With r²SCAN+rVV10, we obtain for the reaction N-H* + SiMe2(tBu)(NMe2) → N-SiMe2(tBu)* + HNMe2 (SiMe2(tBu)(NMe2) = (tert-butyl)(dimethylamino)dimethylsilane) on a-Si3N4 with an areal density of 4.3 per nm² for NH2 and 4.3 per nm² for NH (1.16 nm² periodic slab model) (remark: its edge-sharing tetrahedra may be unusually reactive; one patch of a glass that a learned potential made; the slab has a lower form) a bond distance of the new Si-N bond in the final state of 1.74 Å.

With PBEsol, we obtain for a vacant Sc site (Va_Sc) in L12 Al3Sc (space group Pm-3m) (remark: not checked against measurements) an isotropic elastic dipole (positive for lattice expansion) of -3.3 eV.

With r²SCAN, we obtain for 3C-SiC:Sb (F-43m, 0.926% of C sites, [Sb] = 4.5×10²⁰ cm⁻³) (neutral dopants in a periodic supercell, undoped r2SCAN lattice parameters, without SOC) (remark: the same calculation in HSE06 missed its lab check) a theoretical doping-induced change in the separation of the host-like conduction and valence band edges of -0.194 eV.

With RPBE//r²SCAN+rVV10, we obtain for the (0001) surface of ruthenium with a quarter monolayer of oxygen in a (2×2) array of hcp hollows, following uptake of 11.9 chlorine atoms per square nanometer (in-plane supercell area: 1.01 nm2) (remark: a rebuilt layer, which a real surface needn't reach; r2SCAN+rVV10 missed its lab check on level shifts) a work function Φ of 6.25 eV and a shift in work function (ΔΦ) caused by the surface modification of 1.25 eV.

With B2GP-PLYP-D3(BJ)//ωB97X-D3(BJ), we obtain for the gas-phase dissociation Pt(MeCp)Me → Pt(MeCp) + CH3 (remark: not checked against measurements; a ground state's spin is unsure) a D_0 of 2.93 eV.

Calculations on the recoil ejection of Si(OH)2 from the surface of α-quartz SiO2(0001) with 9.7 geminal silanols per nm² (COM kick to Si(OH)2 along the outward normal, E_recoil = 17.04 eV, 2 Si-O bonds to slab, group's Si at depth 1.00 Å from topmost atom, A_cell = 1.44 nm², T = 0 K, one run) with r²SCAN molecular dynamics (remark: may be off, as the trajectory didn't conserve energy well) yield a maximum substrate atom displacement at the moment of SiO(OH)2 escape of 2.08 Å.

With HSE06 (partly with r²SCAN force constants) + T-matrix and Boltzmann transport, we obtain for a substitutional Mg dopant (Mg_Si) in diamond cubic Si (space group Fd-3m) (net charge -2 per defect, number density 1 x 10^20/cm^3, scattering by free charge carriers excluded) (remark: the same calculation in r2SCAN missed its lab check on dopants that give free carriers) an average mass-only phonon-defect scattering rate at 1 THz of 0.00047 ns⁻¹, an average mass-only phonon-defect scattering rate at 1.5 THz of 0.0025 ns⁻¹, an average mass-only phonon-defect scattering rate at 2 THz of 0.0086 ns⁻¹, an average mass-only phonon-defect scattering rate at 3 THz of 0.066 ns⁻¹, an average mass-only phonon-defect scattering rate at 4 THz of 0.45 ns⁻¹ and an average mass-only phonon-defect scattering rate at 6 THz of 1.1 ns⁻¹.

With HSE06 on r²SCAN geometries, we obtain for an O atom (bonded to 3 In and 1 Zn at 2.03 to 2.20 Å) in amorphous phase of InGaZnO4 (3 K/ps quench) (quenched structure 2, no defects) (remark: such values missed their lab check; a learned potential made the glass) a C_Q(¹⁷O) of -2.49 MHz.